At the r²SCAN+rVV10 level, the 121Sb Mössbauer spectrum of CsHgSbCl6 in P312 shows a δ(Sb) relative to InSb of -10.88 mm/s, an e²qQ for Sb of 0.05 mm/s, a V_zz at the Sb nucleus of -0.108 ×10²¹ V/m² and a Sb-site field-gradient asymmetry parameter of 0.00.
According to r²SCAN+rVV10, the 121Sb Mössbauer parameters of Sr2MgBiSb in Cmc21 has a δ(Sb) relative to InSb of 1.34 mm/s, an e²qQ for Sb of 3.90 mm/s, a V_zz at the Sb nucleus of -8.90 ×10²¹ V/m² and a Sb-site field-gradient asymmetry parameter of 0.13.
According to r2SCAN, the 121Sb Mössbauer parameters of Pd7InSb2As2 in I4/mmm has a δ(Sb) relative to InSb of -1.66 mm/s, an e²qQ for Sb of 3.55 mm/s, a V_zz at the Sb nucleus of -8.11 ×10²¹ V/m² and a Sb-site field-gradient asymmetry parameter of 0.00.
At the r2SCAN level, the 121Sb Mössbauer parameters of CaCuSb in P63/mmc shows a δ(Sb) relative to InSb of 2.14 mm/s, an e²qQ for Sb of 2.17 mm/s, a V_zz at the Sb nucleus of -4.96 ×10²¹ V/m² and a Sb-site field-gradient asymmetry parameter of 0.00.
At the r²SCAN+rVV10 level, the 121Sb Mössbauer parameters of C18H15Br2Sb in Fdd2 shows a δ(Sb) relative to InSb of 2.38 mm/s, an e²qQ for Sb of -16.26 mm/s, a V_zz at the Sb nucleus of 37.1 ×10²¹ V/m² and a Sb-site field-gradient asymmetry parameter of 0.10.
According to r2SCAN, the 121Sb Mössbauer spectrum of Ti6VSb in Amm2 has a δ(Sb) relative to InSb of 2.56 mm/s, an e²qQ for Sb of -1.39 mm/s, a V_zz at the Sb nucleus of 3.16 ×10²¹ V/m² and a Sb-site field-gradient asymmetry parameter of 0.69.
At the r2SCAN level, the 121Sb Mössbauer parameters of Hf3Ga2Sb in Pbcm shows a δ(Sb) relative to InSb of 2.12 mm/s, an e²qQ for Sb of 4.48 mm/s, a V_zz at the Sb nucleus of -10.2 ×10²¹ V/m² and a Sb-site field-gradient asymmetry parameter of 0.03.
According to r2SCAN, the 121Sb Mössbauer spectrum of NaTi2SbO6 in P4mm has a δ(Sb) relative to InSb of -6.10 mm/s, an e²qQ for Sb of 9.69 mm/s, a V_zz at the Sb nucleus of -22.1 ×10²¹ V/m² and a Sb-site field-gradient asymmetry parameter of 0.00.